First-principles data

Compound	Space group	System	Method	Remark	Result
Sn3Ge4SeTe6	C2/m	-	PET-OMat-S (machine-learned potential)	without LO-TO splitting	top zone-centre optical mode 133 cm^-1
Sr2Ni4GeP3	Amm2	-	DFT-PBEsol	doubtful: it relaxed to a cell whose proportions differ from the given one's by over 8%	average volume per atom 15.7 A^3/atom
MgPbSSe	P-6m2	+1.6% biaxial strain in the (0001) plane, other dimensions held	DFT-PBEsol	doubtful	mean electronic dielectric constant ε∞ 10.49; zero-frequency electronic refractive index (directional average) 3.238
V2TeSe6	P-31m	-	BEEF-vdW	-	formation energy from the elements -0.35 eV per atom
SrNiAl2	Cmcm	-	hybrid DFT (HSE06)	-	calculated E_gap 0.00 eV
SnCl3Br	Pmn21	at 1 GPa	HSE06+D3	-	average volume per atom 31.7 A^3/atom
ordered AlP0.5As0.5	Pmn2_1	+2.4% strain applied along the [010] axis	evGW0@r2SCAN	-	calculated lowest direct band-gap energy E_dir 2.584 eV
Bi2Si3Se9	P6_3/m	-	rev-vdW-DF2	-	CBM effective mass 0.68 m_e
Au2In3Sb2	Fmm2	on the lattice of Au2In3Bi2	DFT (r2SCAN)	-	DOS within ~0.2 eV of EF 0.431 states/eV per atom
SrMg2La	Fm-3m	-	DFT (r2SCAN)	without LO-TO splitting	top zone-centre optical mode 189 cm^-1
TlCaSbCl6	P312	-	DFT-PBEsol	-	formation energy from the elements -1.46 eV per atom
CO2-III	Cmce	at 4 GPa	rev-vdW-DF2	-	calculated lowest direct band-gap energy E_dir 7.183 eV